| Crystal | System | Theory | Remark | Thermochemical onset at 0 K [eV] |
|---|---|---|---|---|
| the gas-phase dissociative ionization e⁻ + GeMe3(NHtBu) → GeMe3 + NHtBu⁺ (rearranged) + 2 e⁻ | - | r2SCAN-D4//ωB97X-D3(BJ) | not checked against measurements | 8.28 |
| the gas-phase dissociative ionization e⁻ + PbMe → Pb⁺ + CH3 + 2 e⁻ | - | ωB97M-V//ωB97X-D3(BJ) | not checked against measurements | 8.55 |
| gas-phase EI fragmentation pathway CF3CHFCHF2 + e⁻ → CHF2CHCF3 + F⁺ + 2e⁻ | parent molecule: 1,1,1,2,3,3-hexafluoropropane | r2SCAN-D4//ωB97X-D3(BJ) | - | 22.02 |
| gas-phase dissociative ionization e⁻ + InH(NMe3) → In(NMe3)⁺ + H + 2 e⁻ | - | CCSD(T)//ωB97X-D3(BJ) | not checked against measurements | 7.34 |
| the gas-phase ion-pair formation e⁻ + GaCl2(OtBu) → GaCl2⁻ + OtBu⁺ (rearranged) + e⁻ | - | B2GP-PLYP-D3(BJ)//ωB97X-D3(BJ) | not checked against measurements | 6.66 |
| gas-phase dissociative ionization e⁻ + OEt → MeCHO⁺ + H + 2 e⁻ | parent molecule: ethoxyl radical | PBE0-D3(BJ)//ωB97X-D3(BJ) | not checked against measurements; a structure keeps a stray imaginary mode | 10.77 |
| electron-impact ion-pair formation from gas-phase NiOCl giving NiCl⁺ and O⁻ | - | ωB97M-V//ωB97X-D3(BJ) | not checked against measurements; unsure, as CCSD(T) disagrees | 10.98 |
| gas-phase dissociative electron attachment e⁻ + SiCpF2 → SiF2 + Cp⁻ | - | ωB97M-V//ωB97X-D3(BJ) | not checked against measurements | -0.96 |
| gas-phase dissociative electron attachment e⁻ + Si(OMe)3(OPh) → Si(OMe)2(OPh) + OCH3⁻ | - | PBE0-D3(BJ)//ωB97X-D3(BJ) | not checked against measurements | 3.65 |
| dissociative electron attachment to gas-phase ZrOCl2 yielding ZrCl2⁻ + O | - | r2SCAN-D4//ωB97X-D3(BJ) | not checked against measurements | 6.24 |
| gas-phase dissociative ionization e⁻ + Ru(chd)(CO)3 → Ru(chd)(CO)2⁺ + CO + 2 e⁻ | chd: 1,3-cyclohexadiene | B2GP-PLYP-D3(BJ)//ωB97X-D3(BJ) | not checked against measurements | 9.04 |
| dissociative electron attachment to gas-phase RhH(PF3)3 yielding Rh(PF3)3⁻ + H | - | B2GP-PLYP-D3(BJ)//ωB97X-D3(BJ) | not checked against measurements | -0.34 |
| the gas-phase dissociative electron attachment e⁻ + OF2 → OF + F⁻ | - | PBE0-D3(BJ)//ωB97X-D3(BJ) | not checked against measurements | -1.68 |
| dissociative electron attachment to gas-phase SiCl3(NH2) yielding SiCl2(NH2)⁻ + Cl | - | ωB97M-V//ωB97X-D3(BJ) | not checked against measurements | 2.49 |
| gas-phase electron-impact dissociative ionization e + ReF6 → ReF5⁺ + F + 2e | - | ωB97M-V//ωB97X-D3(BJ) | not checked against measurements | 14.27 |
| gas-phase ion-pair formation e⁻ + TiCl4(PMe3) → TiCl3(PMe3)⁺ + Cl⁻ + e⁻ | - | PBE0-D3(BJ)//ωB97X-D3(BJ) | not checked against measurements | 6.57 |